Task: estimate the r2SCAN+rVV10 result for non-crystalline Ta₀.₁Te₀.₉O₂.₀₅ (remark: a learned potential made the glass).
Answer: mass per unit volume 5.871 g/cm^3, Young's modulus 49.7 GPa, average cation coordination number 4.30, mean nearest-neighbour bond distance 1.971 Å and formation energy E_f -1.31 eV atom⁻¹

Q: What does r2SCAN with HSE06's shift give for amorphous Hf45Zr29Al16Si10 oxide (remark: a learned potential made the glass)?
A: The theoretical optical band gap Eg from the Tauc plot is 5.36 eV and the index of refraction at 633 nm is 2.016.

Task: estimate the r2SCAN with HSE06's shift result for non-crystalline Zr₀.₅₂Hf₀.₃₇Sc₀.₁₁O₁.₉₄₅ (remark: a learned potential made the glass).
Answer: theoretical optical band gap Eg from the Tauc plot 5.15 eV and index of refraction at 633 nm 2.142

Task: estimate the r2SCAN+rVV10 result for non-crystalline In₀.₂Si₀.₁₆Se₀.₆₄ (remark: a learned potential made the glass).
Answer: mass per unit volume 4.391 g/cm^3, Young's modulus 21.7 GPa, CN_avg 3.12, mean nearest-neighbour bond distance 2.513 Å and formation energy E_f -0.478 eV atom⁻¹

Task: estimate the DFT (r2SCAN) result for non-crystalline Zr₀.₅Hf₀.₃₈La₀.₁₂O₁.₉₄ (remark: a learned potential made the glass).
Answer: εs 20.9

Q: What does r2SCAN+rVV10 give for amorphous Ti57Hf26Ta17 oxide (remark: a learned potential made the glass)?
A: The mass per unit volume is 6.295 g/cm^3, the Young's modulus is 120 GPa, the average cation coordination number is 5.95, the mean nearest-neighbour bond distance is 1.998 Å and the formation energy E_f is -3.34 eV atom⁻¹.

Task: estimate the DFT (r2SCAN) result for non-crystalline Sn₀.₃₄Ga₀.₃₃Zn₀.₃₃O₁.₅₀₅ (remark: a learned potential made the glass).
Answer: εs 14.5

Q: What does DFT (r2SCAN) give for non-crystalline In₀.₅₅Sn₀.₃₁Ga₀.₁₄O₁.₆₆ (remark: a learned potential made the glass)?
A: The εs is 16.6.

Q: What does r2SCAN with HSE06's shift give for a-SnGaWSiOx (Sn:Ga:W:Si = 63:14:14:9) (remark: a learned potential made the glass)?
A: The theoretical optical band gap Eg from the Tauc plot is 3.30 eV and the index of refraction at 633 nm is 1.980.

Q: What does r2SCAN with HSE06's shift give for non-crystalline Ge₀.₂₆Te₀.₇₄ (remark: a learned potential made the glass)?
A: The index of refraction at 1550 nm is 4.453.

Task: estimate the r2SCAN+rVV10 result for non-crystalline Ta₀.₇₈Ti₀.₁₇Hf₀.₀₅O₂.₃₉ (remark: a learned potential made the glass).
Answer: mass per unit volume 7.071 g/cm^3, Young's modulus 101 GPa, average cation coordination number 5.70, mean nearest-neighbour bond distance 1.965 Å and formation energy E_f -3.10 eV atom⁻¹

Q: What does DFT (r2SCAN) give for amorphous Al84Nb16 oxide (remark: a learned potential made the glass)?
A: The εs is 11.4.

Q: What does DFT (r2SCAN) give for amorphous Si68Ca32 oxide (remark: a learned potential made the glass)?
A: The εs is 6.50.

Q: What does DFT (r2SCAN) give for non-crystalline Nb₀.₃₇La₀.₃₂Zr₀.₃₁O₂.₀₂₅ (remark: a learned potential made the glass)?
A: The εs is 22.4.

Q: What does r2SCAN+D3 give for non-crystalline Ga₀.₁Ge₀.₀₈As₀.₂₇S₀.₅₅ (remark: a learned potential made the glass)?
A: The energy of formation is -0.242 eV atom⁻¹.

Task: estimate the DFT (r2SCAN) result for amorphous Zr67W28Al5 (remark: a learned potential made the glass).
Answer: mass per unit volume 9.097 g/cm^3, CN_avg 12.4, mean nearest-neighbour bond distance 3.103 Å and formation energy E_f 0.156 eV atom⁻¹

Task: estimate the r2SCAN+rVV10 result for non-crystalline Hf₀.₅₃Ti₀.₄₇O₂ (remark: a learned potential made the glass).
Answer: mass per unit volume 7.041 g/cm^3, Young's modulus 142 GPa, average cation coordination number 6.14, mean nearest-neighbour bond distance 2.037 Å and formation energy E_f -3.53 eV atom⁻¹

Q: What does DFT (r2SCAN) give for non-crystalline Zn₀.₇₉In₀.₂₁O₁.₁ (remark: a learned potential made the glass)?
A: The εs is 13.4.

Q: What does r2SCAN with HSE06's shift give for non-crystalline Ga₀.₁₆As₀.₃₃Sb₀.₂₁Se₀.₃ (remark: a learned potential made the glass; this method failed a lab check: Tauc gap, between like materials)?
A: The theoretical optical band gap Eg from the Tauc plot is 0.680 eV.

Task: estimate the r2SCAN+rVV10 result for amorphous Hf83Ba17 oxynitride with 50% N (remark: a learned potential made the glass).
Answer: mass per unit volume 8.943 g/cm^3, Young's modulus 123 GPa, average cation coordination number 5.83, mean nearest-neighbour bond distance 2.274 Å and formation energy E_f -2.62 eV atom⁻¹

Q: What does DFT (r2SCAN) give for non-crystalline Hf₀.₈Nb₀.₂O₂.₁ (remark: a learned potential made the glass)?
A: The εs is 20.3.

Task: estimate the r2SCAN with HSE06's shift result for non-crystalline AlHfSiYOxNy (Al:Hf:Si:Y = 44:24:21:11, O:N = 84:16) (remark: a learned potential made the glass).
Answer: theoretical optical band gap Eg from the Tauc plot 4.60 eV and index of refraction at 633 nm 1.882

Q: What does r2SCAN+rVV10 give for non-crystalline AlLaOxNy (Al:La = 67:33, O:N = 62:38) (remark: a learned potential made the glass)?
A: The mass per unit volume is 4.500 g/cm^3, the Young's modulus is 124 GPa, the average cation coordination number is 4.91, the mean nearest-neighbour bond distance is 2.142 Å and the formation energy E_f is -2.60 eV atom⁻¹.

Q: What does r2SCAN with HSE06's shift give for non-crystalline Ge₀.₃₂Te₀.₀₈Se₀.₆ (remark: a learned potential made the glass; this method failed a lab check: Tauc gap, between like materials)?
A: The theoretical optical band gap Eg from the Tauc plot is 1.37 eV.

Task: estimate the r2SCAN with HSE06's shift result for non-crystalline In₀.₇₈Zn₀.₂₂O₁.₃₉ (remark: a learned potential made the glass).
Answer: index of refraction at 633 nm 2.151

Task: estimate the DFT (r2SCAN) result for non-crystalline Si₀.₃₈Zr₀.₃₆La₀.₂₆O₁.₈₇ (remark: a learned potential made the glass).
Answer: εs 15.3

Task: estimate the DFT (r2SCAN) result for amorphous Si55Mg40Ba5 oxide (remark: a learned potential made the glass).
Answer: εs 6.85

Q: What does DFT (r2SCAN) give for amorphous Zr36La26Nb23Y15 oxide (remark: a learned potential made the glass)?
A: The εs is 23.7.

Task: estimate the DFT (r2SCAN) result for non-crystalline Hf₀.₅₂Mg₀.₁₉La₀.₁₅Sr₀.₁₄O₁.₅₉₅ (remark: a learned potential made the glass).
Answer: εs 18.2

Task: estimate the DFT (r2SCAN) result for amorphous Ge33Sb15As14Se38 (remark: a learned potential made the glass).
Answer: εs 19.9

Q: What does r2SCAN with HSE06's shift give for non-crystalline Y₀.₆₃Sc₀.₂₁Zr₀.₀₉Hf₀.₀₇O₁.₅₈ (remark: a learned potential made the glass)?
A: The theoretical optical band gap Eg from the Tauc plot is 5.41 eV and the index of refraction at 633 nm is 2.028.

Q: What does r2SCAN+rVV10 give for non-crystalline HfYSiOxNy (Hf:Y:Si = 66:21:13, O:N = 67:33) (remark: a learned potential made the glass)?
A: The mass per unit volume is 7.926 g/cm^3, the Young's modulus is 135 GPa, the average cation coordination number is 5.66, the mean nearest-neighbour bond distance is 2.127 Å and the formation energy E_f is -2.96 eV atom⁻¹.